{"formula": "Si dangling bond (backed by two Ge and one O) with added O near the interface of HfO2/SiO2 on Si0.75Ge0.25(001) strained to Si", "case": "0.4 Å into the Si0.75Ge0.25 from interface 4, the lower (001) face of Si0.75Ge0.25 against SiO2", "xc": "DFT-HSE06", "remark": "one site in one model; one charge is only metastable; a lower structure may be missing; the passivant also bonds to other atoms; includes a wider rearrangement of the stack; this method missed its lab check", "transition level above valence band of Si0.75Ge0.25 (+1/-1) [eV]": -0.20, "transition level above valence band of Si0.75Ge0.25 (0/-1) [eV]": -0.36}
{"formula": "gaseous ScCl3(OMe2)", "case": "name: trichloro(dimethyl ether)scandium", "xc": "ωB97X-D3(BJ)", "zero-point energy [eV]": 2.353}
{"formula": "Au", "sg": "Fm-3m", "case": "Al on Au's site at the intrinsic stacking fault on (111)", "xc": "r2SCAN (VASP)", "relaxation volume (far from the fault) [Å³]": -2.8}
{"formula": "AsH3 adsorbed on Cl-terminated Si(100)-(2×1) with one Cl per dimer atom", "case": "coverage 0.85 per nm², intact", "xc": "RPBE-D3//r2SCAN+rVV10", "remark": "not checked against measurements", "adsorption energy (negative if bound) [eV]": -0.15}